With DFT (r2SCAN), we obtain for Zr5Ge3P in P63/mcm, #193 a small-sphere absorption in water over the 400–700 nm range of 13 μm²/μm³ and a small-sphere absorption in water over the 700–1350 nm range of 4.9 μm²/μm³.
With DFT (r2SCAN), we obtain for NiAuAs2 in P-3m1 a small-sphere absorption in water over the 400–700 nm range of 14 μm²/μm³ and a small-sphere absorption in water over the 700–1350 nm range of 3.4 μm²/μm³.
Calculations on Nb5Zn in P4/mmm, #123 with DFT (r2SCAN) yield a small-sphere absorption in water over the 400–700 nm range of 13 μm²/μm³ and a small-sphere absorption in water over the 700–1350 nm range of 3.4 μm²/μm³.
Calculations on Pt2Ge3 in P63/mmc, #194 with DFT (r2SCAN) yield a small-sphere absorption in water over the 400–700 nm range of 13 μm²/μm³ and a small-sphere absorption in water over the 700–1350 nm range of 4.4 μm²/μm³.
Calculations on Ca2Zn6Sn in P-3m1 with DFT (r2SCAN) yield a small-sphere absorption in water over the 400–700 nm range of 14 μm²/μm³ and a small-sphere absorption in water over the 700–1350 nm range of 2.8 μm²/μm³.
Calculations on Ce2CoRu in Pmmn with DFT (r2SCAN) yield a small-sphere absorption in water over the 400–700 nm range of 14 μm²/μm³ and a small-sphere absorption in water over the 700–1350 nm range of 3.9 μm²/μm³.
Calculations on Sc2ZrAg in Imm2 with DFT (r2SCAN) yield a small-sphere absorption in water over the 400–700 nm range of 19 μm²/μm³ and a small-sphere absorption in water over the 700–1350 nm range of 6.2 μm²/μm³.
Calculations on LaMgPdGe2 in I-4m2 with DFT (r2SCAN) yield a small-sphere absorption in water over the 400–700 nm range of 15 μm²/μm³ and a small-sphere absorption in water over the 700–1350 nm range of 6.6 μm²/μm³.
Calculations on BaInGa in P-6m2 with DFT (r2SCAN) yield a small-sphere absorption in water over the 400–700 nm range of 15 μm²/μm³ and a small-sphere absorption in water over the 700–1350 nm range of 5.8 μm²/μm³.
With DFT (r2SCAN), we obtain for Ca5Mg in P4/mmm, #123 a small-sphere absorption in water over the 400–700 nm range of 71 μm²/μm³ and a small-sphere absorption in water over the 700–1350 nm range of 5.0 μm²/μm³.
Calculations on Sc4NiBi2 in I4/mcm, #140 with DFT (r2SCAN) yield a small-sphere absorption in water over the 400–700 nm range of 13 μm²/μm³ and a small-sphere absorption in water over the 700–1350 nm range of 4.9 μm²/μm³.
Calculations on SrCu3P2 in C2/m, #12 with DFT (r2SCAN) yield a small-sphere absorption in water over the 400–700 nm range of 13 μm²/μm³ and a small-sphere absorption in water over the 700–1350 nm range of 6.2 μm²/μm³.
Calculations on La4ScMg in P4/mmm, #123 with DFT (r2SCAN) yield a small-sphere absorption in water over the 400–700 nm range of 17 μm²/μm³ and a small-sphere absorption in water over the 700–1350 nm range of 3.8 μm²/μm³.
Calculations on Ti6RuRh5 in Immm, #71 with DFT (r2SCAN) yield a small-sphere absorption in water over the 400–700 nm range of 9.8 μm²/μm³ and a small-sphere absorption in water over the 700–1350 nm range of 6.7 μm²/μm³.
Calculations on Sc2ZrSe in Cmcm with DFT (r2SCAN) yield a small-sphere absorption in water over the 400–700 nm range of 17 μm²/μm³ and a small-sphere absorption in water over the 700–1350 nm range of 6.1 μm²/μm³.
Calculations on Mg2NiSn2 in C2/m, #12 with DFT (r2SCAN) yield a small-sphere absorption in water over the 400–700 nm range of 13 μm²/μm³ and a small-sphere absorption in water over the 700–1350 nm range of 6.2 μm²/μm³.
Calculations on NbMn4Ga in F-43m with DFT (r2SCAN) yield a small-sphere absorption in water over the 400–700 nm range of 11 μm²/μm³ and a small-sphere absorption in water over the 700–1350 nm range of 3.0 μm²/μm³.
Calculations on MgNiZn2 in I4/mmm with DFT (r2SCAN) yield a small-sphere absorption in water over the 400–700 nm range of 11 μm²/μm³ and a small-sphere absorption in water over the 700–1350 nm range of 4.5 μm²/μm³.
Calculations on Zn3Al in Pmmm with DFT (r2SCAN) yield a small-sphere absorption in water over the 400–700 nm range of 6.4 μm²/μm³ and a small-sphere absorption in water over the 700–1350 nm range of 0.38 μm²/μm³.
Calculations on La3RhAg2In3 in P-62m, #189 with DFT (r2SCAN) yield a small-sphere absorption in water over the 400–700 nm range of 18 μm²/μm³ and a small-sphere absorption in water over the 700–1350 nm range of 6.2 μm²/μm³.
With DFT (r2SCAN), we obtain for YTiIr2Al in I-4m2, #119 a small-sphere absorption in water over the 400–700 nm range of 13 μm²/μm³ and a small-sphere absorption in water over the 700–1350 nm range of 6.3 μm²/μm³.
With DFT (r2SCAN), we obtain for Sr3Mg2Sn9 in Immm a small-sphere absorption in water over the 400–700 nm range of 12 μm²/μm³ and a small-sphere absorption in water over the 700–1350 nm range of 4.1 μm²/μm³.
Calculations on CaLaZn2Ga2 in P-3m1, #164 with DFT (r2SCAN) yield a small-sphere absorption in water over the 400–700 nm range of 22 μm²/μm³ and a small-sphere absorption in water over the 700–1350 nm range of 5.4 μm²/μm³.
With DFT (r2SCAN), we obtain for Co7Pd in Fm-3m, #225 a small-sphere absorption in water over the 400–700 nm range of 14 μm²/μm³ and a small-sphere absorption in water over the 700–1350 nm range of 3.6 μm²/μm³.